DFT results

[r²SCAN+U] NiO₁₂P₃V₂ (P-1): electrons per atom (filled shells, Ni 3d) = 8.2, band centre from the valence band top (filled shells, Ni 3d) = -4.65 eV, electrons per atom (filled shells, V 3d) = 3.0, band centre from the valence band top (filled shells, V 3d) = -3.57 eV, electrons per atom (filled shells, P 3p) = 1.0, band centre from the valence band top (filled shells, P 3p) = -7.08 eV
[DFT (r2SCAN)] Mn₁₂Tm (I-4m2): electrons per atom (filled shells, Tm 5d) = 2.4, band centre from the Fermi level (filled shells, Tm 5d) = -2.32 eV, electrons per atom (filled shells, Mn 3d) = 5.6, band centre from the Fermi level (filled shells, Mn 3d) = -3.38 eV
[DFT (r2SCAN)] Sr5Zn2In (I4/mcm): electrons per atom (filled shells, Zn 3d) = 10, band centre from the Fermi level (filled shells, Zn 3d) = -7.24 eV, electrons per atom (filled shells, In 5s) = 1.7, band centre from the Fermi level (filled shells, In 5s) = -5.03 eV, electrons per atom (filled shells, In 5p) = 3.8, band centre from the Fermi level (filled shells, In 5p) = -0.86 eV
[r²SCAN+U] Cs₂F₇Np (C2/c): electrons per atom (filled shells, F 2p) = 5.5, band centre from the valence band top (filled shells, F 2p) = -2.55 eV
[DFT (r2SCAN)] LaO₆RhSr₂ (P2₁/c): electrons per atom (filled shells, O 2p) = 4.9, band centre from the Fermi level (filled shells, O 2p) = -2.66 eV
[DFT (r2SCAN)] CoLa₃O₆S₃W (P6₃/m): electrons per atom (filled shells, W 5d) = 3.0, band centre from the valence band top (filled shells, W 5d) = -5.80 eV, electrons per atom (filled shells, O 2p) = 4.8, band centre from the valence band top (filled shells, O 2p) = -3.71 eV, electrons per atom (filled shells, S 3p) = 4.6, band centre from the valence band top (filled shells, S 3p) = -2.62 eV
[DFT (r2SCAN)] Ca₂Pt₄Sb₃Sn (P-4m2): electrons per atom (filled shells, Pt 5d) = 9.2, band centre from the Fermi level (filled shells, Pt 5d) = -3.67 eV, electrons per atom (filled shells, Sn 5s) = 1.5, band centre from the Fermi level (filled shells, Sn 5s) = -7.70 eV, electrons per atom (filled shells, Sn 5p) = 2.9, band centre from the Fermi level (filled shells, Sn 5p) = -3.69 eV
[DFT (r2SCAN)] OPd₂Y₄ (P2₁/m): electrons per atom (filled shells, Y 4d) = 1.8, band centre from the Fermi level (filled shells, Y 4d) = -2.16 eV, electrons per atom (filled shells, Pd 4d) = 9.3, band centre from the Fermi level (filled shells, Pd 4d) = -3.47 eV, electrons per atom (filled shells, O 2p) = 4.8, band centre from the Fermi level (filled shells, O 2p) = -5.82 eV